DFT results

Task: estimate the r²SCAN shifted to the HSE06 gap result for monoclinic NdAl₃B₄O₁₂ in C2/c, #15.
Answer: refractive index at 589 nm at 30° to the c axis 1.70, real part of the refractive index for E ∥ b at 589 nm 1.76 and refractive index at 589 nm in a direction 43° from the a axis 1.77
Measurements on NdAl3B4O12 (huntite, R32) find a refractive index of 1.79 (in the basal plane).